DFT results

At the LAK on r2SCAN geometries level, a Zn atom (bonded to 3 O; to 4 O without the defect; 1.80 Å from the defect) at an O vacancy (charge 0; the missing O was bonded to 2 Ga and 1 Zn; nearest metals Ga at 1.6 Å, Ga at 1.7 Å, Zn at 1.8 Å, Ga at 3.7 Å and Zn at 3.9 Å) in amorphous indium gallium zinc oxide with an atomic ratio of In:Ga:Zn = 1:3:2 (remark: such values missed their lab check; a learned potential made the glass) shows a ⁶⁷Zn quadrupole coupling constant (C_Q) of 9.5 MHz. At the LAK + Boltzmann transport with a constant mean free path level, Nb2OsB2 [P4/mnc, #128] (r2SCAN structure) (remark: the same calculation in r2SCAN missed its lab check) shows an ordinary low-field Hall coefficient R_H for B ∥ a at 295 K (negative for electrons) of 5.35 ×10⁻¹⁰ m³/C, a low-field ordinary R_H (295 K, H ∥ c) of -7.13 ×10⁻¹⁰ m³/C and a directionally averaged low-field Hall coefficient R_0 at T = 295 K of 1.19 ×10⁻¹⁰ m³/C. At the r2SCAN+rVV10 on rescaled r2SCAN geometries level, S bound to the Si vacancy in ruthenium monosilicide [Pm-3m, #221] (S next to 8 Ru and 5 Si, including the vacancy's formation, S taken from S2 gas, removed Si referred to the pure element) (remark: not checked against measurements) shows a dissolution energy neglecting zero-point vibrations of 1.87 eV and a solution energy with zero-point vibrational energy (ZPVE) evaluated at the r2SCAN level of 1.89 eV. At the ωB97X-D3(BJ) level, gaseous SnMe3Ph⁻ (doublet, anion of: trimethyl(phenyl)tin) (remark: the ion is at best metastable) shows a maximum Hirshfeld spin on an individual methyl ligand of 0.24 and a Hirshfeld spin population on the phenyl ligand of 0.03. At the rev-vdW-DF2//r2SCAN+rVV10 level, the reaction HfI4 → HfI3* + I* on a-Al2O3 slab with 7.2 surface OH per nm² (1.11 nm² cell) (remark: r2SCAN+rVV10 missed its lab check on barriers; includes a surface proton's move; one patch of a glass that a learned potential made; other bonds change too; the slab has a lower form) shows an activation barrier from the adsorbed state of 0.23 eV. At the r2SCAN-D4//PBE0-D3(BJ) level, the gas-phase reaction COF2 → COF + F shows a bond dissociation energy at 298 K (as an enthalpy) of 501.5 kJ/mol. At the PBE0-D3(BJ)//ωB97X-D3(BJ) level, gaseous Cu(dmap)2 (name: bis(1-dimethylamino-2-propoxo)copper) (remark: not checked against measurements; the double hybrid and the other functionals disagree) shows an anion VDE (rearranged anion structure) of 2.51 eV. At the LDA level, strontium-doped ZrO2 in the polar Pca2_1 phase, Sr on 3.12% of cation sites with compensating V_O on 1.56% of O sites ((111) film at +3% biaxial strain, one quasi-random Zr31SrO63 cell, single domain, axis 1 the long one and 3 along the polarization as counted from fluorite) (remark: not checked against measurements) shows an elastic stiffness coefficient c44 (Voigt notation) of 62 GPa, an elastic stiffness coefficient c55 (Voigt notation) of 30 GPa and an elastic stiffness coefficient c66 (Voigt notation) of 66 GPa. At the rev-vdW-DF2 level, the reaction Al(EtCp)Cl2* → Al(EtCp)Cl* + Cl* on Al/Ni-terminated NiAl(110) (remark: this method missed its lab check) shows an E_a from the adsorbed reactant of 0.23 eV and a transition-state energy referenced to the vapour-phase reactant of -1.50 eV. At the HSE level, the V_C defect in diamond (carbon) (net spin 0 μB at charge 0 and 1 μB at charge -1, in a metastable form at charge -1) (remark: the spin is unsure; may be a broken-symmetry spin state; such values missed their lab check) shows a luminescence band width at 0 K for capture of an electron by the defect with charge 0 of 0.21 eV and a photoluminescence linewidth at 0 K for recombination of a valence-band hole with the defect in charge state -1 of 0.24 eV. At the rev-vdW-DF2//r2SCAN+rVV10 level, the reaction HF(g) → F(surface) + 1/2 H2(g) on F/ML-MoS2 at 5.7 F per nm² (1.40 nm² cell) (remark: not checked against measurements; a rebuilt layer, which a real surface needn't reach; its electronic state is in doubt) shows a mean reaction energy between zero coverage and this coverage of 0.92 eV. At the HSE06 ΔSCF on r2SCAN+rVV10 geometries level, a Ru atom (bonded to 10 C) of gaseous (2,4-dimethylpentadienyl)(ethylcyclopentadienyl)ruthenium (Ru(EtCp)(dmpd)) (isolated molecule) (remark: its lab check passed, but lacked some of these elements; less sure for a transition metal in a compound) shows a core-level Ru 3d5/2 binding-energy shift (relative to Ru bonded to 10 C in gaseous RuCp2) of -0.15 eV. At the transition-state theory on optB88-vdW//r2SCAN+rVV10 level, phenylphosphonic acid adsorbed on bare (110) face of tungsten (1.13 nm² cell, gas at 10 Pa) (remark: not checked against measurements) shows a log10(θ) at adsorption-desorption equilibrium for the intact molecule, 250 °C, reactions ignored of 0.0. At the r2SCAN-D4//PBE0-D3(BJ) level, the gas-phase reaction Mg(acac)2(thf) → Mg(acac)2 + THF (acac: acetylacetonato, thf: tetrahydrofuran) (remark: not checked against measurements) shows a bond dissociation energy at 298 K (as an enthalpy) of 54.5 kJ/mol. At the ωB97M-V//ωB97X-D3(BJ) level, electron-impact dissociative attachment of SnCl3(NSi2H6) gas forming SnCl2(NSi2H6) and Cl⁻ (remark: not checked against measurements) shows a thermochemical reaction threshold ΔE(0 K) of 0.06 eV. At the dielectric-dependent range-separated hybrid r2SCAN level, Sb_N defect in a freestanding h-BN monolayer shows a most stable charge state for E_F at midgap of 0.00 e, an upper limit of the stable charge-state range of 1 e and a most negative stable charge state of -1 e. According to r2SCAN-D4/SMD//B3LYP-D4, the reaction in which HF2⁻ cleaves the Si–O bond of the borosilicate glass model fragment SiF3-OB(OH)2 in an aqueous medium (3 further explicit waters, etchant at 1 mol/L, associative path) (remark: this method missed its lab check; the change with temperature is unreliable) has a lg(k/s⁻¹) per bond from Eyring theory at 80 °C and c(etchant) = 1 mol/L of 9.5. According to RPBE ΔSCF on r2SCAN+rVV10 geometries, a C atom (bonded to 3 H and C; C-C 1.50 Å) of intact adsorbed acetylacetone (enol) on adsorbate-free Ir (111) facet (coverage 0.98 per nm²) (remark: its lab check passed, but had no case like this) has an E_B(C 1s) (E_F = 0, calibrated to one experimental line) of 284.39 eV. At the r2SCAN+rVV10 level, fluorinated monoclinic ZrO2(001), with 7.5 bridging F per nm², after adsorbing 0.9 HF per nm² (1.07 nm² cell) shows a valence band maximum of the slab's upper half relative to vacuum of -8.27 eV and a lowest empty level of the top half of the slab, measured from vacuum of -3.77 eV. At the transition-state theory on optB88-vdW//r2SCAN+rVV10 level, the reaction Ru(tmm)(CO)3 → C7H5O3Ru* + H* (by C-H scission; Ru(tmm)(CO)3 = tricarbonyl(trimethylenemethane)ruthenium) at a full inhibitor layer of bis(dimethylamino)dimethylsilane (bound by SiMe2(NMe2)2 → SiC6H17N2* + ½ H2; 2.0 per nm²) on bare (110) face of molybdenum (1.54 nm² cell, gas at 10 Pa) (remark: not checked against measurements; an unconfirmed saddle; assumes that the H is carried off; the inhibitors move aside, over an unknown barrier; with estimated vibrations) shows a base-10 logarithm of the per-site net rate in s⁻¹ at 150 °C, assuming no competing reactions of 3.8, a base-10 logarithm of the per-site net rate in s⁻¹ at 250 °C, assuming no competing reactions of 2.6 and a base-10 logarithm of the per-site net rate in s⁻¹ at 350 °C, assuming no competing reactions of 1.8. At the rev-vdW-DF2 with HSE06 band edges level, the C_Ti defect in cubic STO [Pm-3m, #221] (with the pure elements as reservoirs) (remark: not checked against measurements) shows a formation energy with the Fermi level at midgap of 7.18 eV and a stable charge state q at midgap E_F of 0.00 e. At the RPBE on r2SCAN+rVV10 geometries level, one Mo atom on defect-free freestanding single-layer 1H-WS2 (remark: the same calculation in r2SCAN+rVV10 missed its lab check; a lower state that displaces an atom of the sheet isn't counted) shows a −ΔE_ads at the most stable site, relative to the free atom of 0.31 eV. At the HSE06 on r2SCAN+rVV10 geometries level, a polar o-phase (Pca21) HfO2 (010) film with 6 layers of metal ions and vacuum on both sides (polar axis c, with 1 × (O replaced by 2 Cl) on each face per 26 Å² cell) (remark: not checked against measurements; the k-mesh can miss a band edge) shows an ionisation potential averaged over the two faces of 8.32 eV, an EA (average of both surfaces) of 3.74 eV and a calculated band gap (counting any surface states) of 4.6 eV. At the r2SCAN-D4/SMD//B3LYP-D4 level, the aqueous cleavage of the Si-O bond of Si(CH3)3-OSi(OH)3 (a cluster model of a silylated oxide or low-k film) by water (helped by H2PO4⁻) (3 further explicit waters, etchant at 1 mol/L, direct path with no adduct) (remark: this method missed its lab check; the change with temperature is unreliable) shows a lg(k/s⁻¹) per bond from Eyring theory at 80 °C and c(etchant) = 1 mol/L of -4.1 and a lg(k/s⁻¹) per bond from Eyring theory at 160 °C and c(etchant) = 1 mol/L of -3.0.